[optB88-vdW on rev-vdW-DF2 geometries] bare ZnO(101̄0) in the wurtzite structure, ordered monolayer of the amine C6H7N (R-NH2 → RNH2*, R = phenyl), Γ = 3.98 molecules nm⁻², 2/cell (remark: not checked against measurements): reaction energy per molecule relative to the uncoated surface and gas-phase molecules (negative = favorable) = -1.77 eV
[PBEsol on HSE06 geometries] HfO₂/SiO₂ bilayer on (001)-oriented Si₀.₇₅Ge₀.₂₅ epitaxially strained to the Si lattice, Si dangling bond (backed by two Ge and one O) with added CH3 (charge 0; 1.1 Å into the amorphous SiO2 from the Si0.75Ge0.25/SiO2 interface at the channel's lower face; nearest its centre are C at 0.1 Å, H at 1.1 Å and H at 1.2 Å) in a stack (remark: atoms' shifts narrowly missed their lab check; one small model of the interface; the alloy is an ordered stand-in): initial-state Ge 2p binding energy shift due to the defect, for a single atom 3.6 Å from the defect centre = -0.01 eV, initial-state Si 2p binding energy shift due to the defect, for a single atom 3.7 Å from the defect centre = 0.02 eV, initial-state O 1s binding energy shift due to the defect, for a single atom 3.7 Å from the defect centre = 0.02 eV, initial-state O 1s binding energy shift due to the defect, for a single atom 3.9 Å from the defect centre = 0.01 eV, initial-state Si 2p binding energy shift due to the defect, for a single atom 4.0 Å from the defect centre = -0.01 eV, initial-state O 1s binding energy shift due to the defect, for a single atom 4.1 Å from the defect centre = 0.00 eV